Al1 In1 N3 Sc1 (P3m1, No. 156) by DFT (PBEsol) -> volume per atom 10.7 A^3/atom